When Au₆InGe (I4/mmm) is calculated with vdW-DF-cx (remark: doubtful: it includes the strain energy of another functional's geometry), the energy of formation is 0.0 eV per atom.
When CoAgCuAl (Pmmm) is calculated with PBEsol, the energy of formation is -0.1 eV per atom.
We ran HSE06 on MnBPb (P2₁/m) (remark: doubtful: the cells may be in different spin or electronic states, so their differences needn't come from the stated change) and found that its energy of formation is 0.2 eV per atom.
When BaP2O6 (C2/c) is calculated with N12 (remark: doubtful: it includes the strain energy of another functional's geometry), the energy of formation is -2.5 eV per atom.
We ran r2SCAN on HfCuGa₂ (Cmcm) and found that its energy of formation is -0.4 eV per atom.
We ran PBEsol on La₃PbN₂ (I4/mmm) and found that its energy of formation is -1.1 eV per atom.
We ran optPBE-vdW on TiCo₂P₂ (I4/mmm) and found that its energy of formation is -0.7 eV per atom.
When MnCo₆Ga₆ (Immm) is calculated with PBEsol, the energy of formation is -0.2 eV per atom.